Calculated properties

r²SCAN run on InSc5N6 (P-3m1) (remark: without LO-TO splitting) finished: ω_max(Γ) = 662 cm⁻¹
HSE06 run on Sr2Au3Ga (Pmm2) (remark: without LO-TO splitting) finished: ω_max(Γ) = 185 cm⁻¹
HSE06 run on CoMgGe (P4/nmm), +1.5% biaxial strain in the (001) plane, other dimensions held (remark: without LO-TO splitting) finished: ω_max(Γ) = 292 cm⁻¹
r²SCAN run on RbNaAuSb (Ama2) (remark: without LO-TO splitting) finished: ω_max(Γ) = 181 cm⁻¹
PBEsol run on ordered In0.75Ga0.25 (Pm-3m) (remark: without LO-TO splitting) finished: ω_max(Γ) = 122 cm⁻¹
HISS run on D019 Ir3Mo, +1.5% biaxial strain in the (0001) plane (remark: without LO-TO splitting) finished: ω_max(Γ) = 220 cm⁻¹
PBEsol run on AlCd4Ir4B (C2/m) (remark: without LO-TO splitting) finished: ω_max(Γ) = 705 cm⁻¹
PBEsol run on InCdIr4Sr4Si2 (I4mm) (remark: without LO-TO splitting) finished: ω_max(Γ) = 382 cm⁻¹
HSE06 run on Li5Cl4F (R-3m) (remark: without LO-TO splitting) finished: ω_max(Γ) = 447 cm⁻¹
PBEsol run on Pb2HfSe4 (I4/mmm) (remark: without LO-TO splitting) finished: ω_max(Γ) = 252 cm⁻¹
SevenNet-l3i5 (machine-learned potential) run on In2AgSrGe (I4mm) (remark: without LO-TO splitting) finished: ω_max(Γ) = 190 cm⁻¹
MACE-MPA-0 (machine-learned potential) run on Zn2Cd4SeS3Te2 (C2) (remark: without LO-TO splitting) finished: ω_max(Γ) = 258 cm⁻¹